[DFT-r2SCAN] TiSi2 (space group No. 63), C49, axes ordered a < c < b, (010)[001] shear, other stress components relaxed: separation of the titanium–silicon neighbours most extended by the load when sheared to 0% strain = 2.664 Å, separation of the titanium–silicon neighbours most extended by the load when sheared to 1.4% strain = 2.682 Å, separation of the titanium–silicon neighbours most extended by the load when sheared to 3.5% strain = 2.711 Å, separation of the titanium–silicon neighbours most extended by the load when sheared to 7% strain = 2.766 Å, separation of the titanium–silicon neighbours most extended by the load when sheared to 10.5% strain = 2.830 Å, separation of the titanium–silicon neighbours most extended by the load when sheared to 14% strain = 2.914 Å